{"formula": "MgZrAuAg", "sg": "F-43m", "xc": "r2SCAN+SOC", "average volume per atom [A^3/atom]": 18.7}
{"formula": "Zr2MoPd", "sg": "P4/mmm, no. 123", "xc": "PET-MAD-S 1.6 (machine-learned potential)", "shear modulus (VRH average) [GPa]": 39.04, "modulus of elasticity (Hill average) [GPa]": 105.7, "elastic modulus C11 [GPa]": 173.0, "elastic modulus C12 [GPa]": 107.2, "elastic modulus C13 [GPa]": 82.51, "elastic modulus C33 [GPa]": 187.2}
{"formula": "LaYZnGa", "sg": "Imm2", "xc": "AM05", "density of states N(E) averaged over approximately EF ± 0.4 eV [states/eV per atom]": 0.789}
{"formula": "C15 LaRh2", "sg": "Fd-3m", "xc": "r2SCAN meta-GGA", "softest optical mode frequency at q = 0 (negative if unstable) [cm^-1]": 64.25}